Calculated properties

Task: estimate the HSE06 result for a Cd_Ag center in Ag3 Cs3 P2 (space group R-3m) (1 in 12) (remark: doubtful).
Answer: substitution energy 0.99 eV